amorphous In-Ga-O with In:Ga = 2:1, H on metal at interstitial H (charge -1); HSE06 on r2SCAN geometries (remark: such values missed their lab check, which had only other elements; a learned potential made the glass; some sites aren't minima in HSE06; some sites include a lasting rearrangement of the glass; most sites probably have a lower form); mean magnitude of the ²H quadrupolar coupling constant C_Q over 32 sites: 0.060 MHz; minimum magnitude of the ²H quadrupolar coupling constant C_Q over 32 sites: 0.036 MHz; ²H C_Q magnitude (max. of 32 sites): 0.096 MHz; 1σ width of the distribution of ²H quadrupolar coupling (C_Q) magnitudes over 32 sites: 0.016 MHz; magnitude of the ²H quadrupole coupling constant C_Q (e²qQ/h), mean of 3 sites bonded to 1 Ga: 0.079 MHz; magnitude of the ²H quadrupole coupling constant C_Q (e²qQ/h), mean of 4 sites bonded to 1 In: 0.055 MHz